Computed values

Calculations on the reaction O-H* + Hf(MeCp)2Me(OMe) → O-Hf(MeCp)2(OMe)* + CH4 (Hf(MeCp)2Me(OMe) = methoxo(methyl)bis(methylcyclopentadienyl)hafnium) at a full inhibitor layer of butanethiol (bound by BuSH + OH* → C4H9S* + H2O; 3.3 per nm²) on amorphous HfO2 with 6.7 OH per nm² (1.19 nm² cell) with r2SCAN+rVV10 (remark: a surface atom is drawn up, over an unknown barrier; an unconfirmed saddle; one patch of a glass that a learned potential made) yield a reacting H···C separation at the transition state of 1.51 Å, a reacting Hf···O separation at the transition state of 2.31 Å, a reacting O···H separation at the transition state of 1.12 Å and a reacting Hf···C separation at the transition state of 2.53 Å.
With rev-vdW-DF2 on r2SCAN+rVV10 geometries, we obtain for the reaction Si-O + HCl → Si-Cl + H-O of one molecule with one Si-O bond in hydrogen-free a-SiOC containing 9 at.% carbon (Si42C10O64 cell) (one 1.68 Å bond chosen for a low-energy final state, first coordination shell 3 O + 1 C around the attacked Si and 2 Si around the leaving O, whose bond angle is 125°) (remark: the same calculation in r2SCAN+rVV10 missed its lab check on reaction energies; the glass is a bond-switching model) an energy of reaction from the separated gas molecule and glass, negative when energetically favored of -0.71 eV.
Calculations on the gas-phase dissociative electron attachment e⁻ + Si(SiMe3)Cl3 → SiCl3 + SiMe3⁻ with ωB97M-V//ωB97X-D3(BJ) (remark: not checked against measurements) yield a 0 K thermochemical threshold energy of 2.74 eV.
Calculations on the LuBr + Br⁻ channel of DEA to gaseous LuBr2 with PBE0-D3(BJ)//ωB97X-D3(BJ) (remark: not checked against measurements) yield a 0 K thermochemical threshold energy of 0.68 eV.
Calculations on the reaction C4H4N* + H2 → pyrrole + H* at a full inhibitor layer of pyrrole (bound by pyrrole + OH* → C4H4N* + H2O; 2.7 per nm²) on OH-terminated amorphous Al2O3 (7.2 OH nm⁻²) (1.11 nm² surface unit cell, gas-phase pressure of 10 Pa) with transition-state theory on HSE06-D3(BJ)//r2SCAN+rVV10 (remark: r2SCAN+rVV10 missed its lab check on layers' densities and losses; a higher saddle may lie on the way; one patch of a glass that a learned potential made; the slab has a lower form) yield a log₁₀ of the net reaction rate per surface site (s⁻¹) at 150 °C, side reactions ignored of -17.0, a log₁₀ of the net reaction rate per surface site (s⁻¹) at 250 °C, side reactions ignored of -13.3, a log₁₀ of the net reaction rate per surface site (s⁻¹) at 350 °C, side reactions ignored of -10.8 and a log₁₀ of the net reaction rate per surface site (s⁻¹) at 450 °C, side reactions ignored of -9.0.
Calculations on cyclo[CH(CH2CH3)CH2CH2CH2CH2] adsorbed on Ir(111) with detailed balance with unit sticking on r2SCAN+rVV10//rev-vdW-DF2 (remark: the same calculation in rev-vdW-DF2 missed its lab check on binding energies) yield a common logarithm of the desorption rate coefficient k_des in s⁻¹ at 200 °C of 5.1, a common logarithm of the desorption rate coefficient k_des in s⁻¹ at 300 °C of 7.2 and a common logarithm of the desorption rate coefficient k_des in s⁻¹ at 400 °C of 8.7.
Calculations on the Ru_Y defect in C-type yttrium(III) oxide (Wyckoff 8a site, 6-fold coordinated by O, mean neighbour distance 2.28 Å) with r2SCAN with HSE06 band edges (remark: less sure for a partly filled d or f shell; a charge may not be stable; an unsure finite-size correction; the carriers may be the host's own; the host's gap may be too narrow) yield a transition level (-3/-4) above E_v of 5.49 eV and a transition level (-3/-4) below E_c of 0.16 eV.
Calculations on a C atom (in C6H20HfN3O3Zr; bonded to 3 H and N; one of 6 alike) of the adsorbed product of the step Zr-O-H* + Hf(NMe2)4 → Zr-O-Hf(NMe2)3* + HNMe2 (earlier: ZrCl4 binds at O-H and loses Cl as HCl, then H2O replaces the grafted group's Cl with OH, releasing HCl (three times)) on α-cristobalite SiO2(101) with 4.9 single silanols per nm² (coverage 0.61 per nm²) with PBEsol ΔSCF on r2SCAN+rVV10 geometries (remark: not checked against measurements; the product may have lower forms) yield a C 1s BE shift from C attached to 3 H and one N in TDMAHf vapor of -0.26 eV.